DFT results

We ran DD-RSH-CAM on antisite Si on the Zn sublattice in orthorhombic N₂SiZn (remark: further charges may be stable) and found that its transition level above valence band (+2/0) is 4.68 eV and its transition level below conduction band (+2/0) is 0.81 eV.

We ran DFT-HSE06 on Mg replacing Cu in wurtz-stannite CdCu₂Se₄Si (remark: further charges may be stable) and found that its transition level above valence band (+1/0) is 1.55 eV and its transition level below conduction band (+1/0) is 0.02 eV.

When Mg replacing La in monoclinic LaO₁₂Y₇ [C2/c] is calculated with DD-RSH-CAM, the transition level above valence band (+1/0) is 1.94 eV, the transition level below conduction band (+1/0) is 4.99 eV, the transition level above valence band (0/-1) is 2.04 eV and the transition level below conduction band (0/-1) is 4.88 eV.

When Zr replacing Sc in monoclinic Rb₂ScTbTe₄ [P2/m] is calculated with r2SCAN+rVV10 with HSE06 band edges (remark: 4f levels left out), the transition level above valence band (+1/0) is 1.12 eV, the transition level below conduction band (+1/0) is 0.59 eV, the transition level above valence band (0/-1) is 1.64 eV and the transition level below conduction band (0/-1) is 0.07 eV.

We ran PBE0 on a silicon–oxygen divacancy in low quartz (O₂Si) and found that its transition level above valence band (0/-1) is 4.21 eV.

We ran DFT-HSE06 on antisite Ga on the Zn sublattice in tetragonal Ga₂S₄Zn [P-42m] (remark: further charges may be stable) and found that its transition level above valence band (+1/0) is 3.13 eV and its transition level below conduction band (+1/0) is 0.04 eV.

We ran DD-RSH-CAM on antisite Zn on the N sublattice in trigonal MgN₂Zn₂ [P-3m1] (remark: further charges may be stable) and found that its transition level above valence band (+3/+2) is 1.39 eV, its transition level below conduction band (+3/+2) is 0.23 eV, its transition level above valence band (+2/+1) is 1.61 eV and its transition level below conduction band (+2/+1) is 0.01 eV.

We ran DFT-HSE06 on In replacing Ge in cubic ordered Ge₀.₁₂₅Si₀.₈₇₅ [P-43m] and found that its transition level above valence band (0/-1) is 0.05 eV and its transition level below conduction band (0/-1) is 0.92 eV.

We ran DD-RSH-CAM on Nb on Mo's site in Y2MoO3(SeO3)3 [P-1] and found that its transition level above valence band (+1/-1) is 2.28 eV and its transition level below conduction band (+1/-1) is 3.09 eV.

We ran r2SCAN with HSE06 band edges on Yb replacing Mg in rhombohedral ordered MgSe₀.₅S₀.₅ [R-3m] and found that its transition level above valence band (+1/0) is 1.27 eV and its transition level below conduction band (+1/0) is 1.62 eV.

When interstitial H in triclinic GeK₂Se₃ [P-1] is calculated with r2SCAN+rVV10 with HSE06 band edges, the transition level above valence band (+1/-1) is 1.48 eV and the transition level below conduction band (+1/-1) is 1.18 eV.

When a Ga-site vacancy in monoclinic BGa₇N₈ [Cm] (site 4b at 0.34 0.24 0.17) is calculated with DFT-HSE06, the transition level above valence band (-2/-3) is 2.21 eV and the transition level below conduction band (-2/-3) is 1.22 eV.